Simulation summary

HISS predicts that a Si dangling bond (backed by three Si, a model of the Pb1 centre) with added S near the interface of Si(001) surface covered with Si4O5N2 (1.1 Å from interface 2 on the Si side) (remark: one site in one model; the site was built around H, so may be tight; a lower structure may be missing; the passivant also bonds to other atoms; not checked against measurements) has a passivation reaction energy (negative if exothermic) exchanging atoms with orthorhombic S8 (Fermi level at mid-gap of Si) of 0.27 eV and a defect passivation reaction energy from H2S evolving H2, exothermic negative, EF at midgap of Si of 0.77 eV.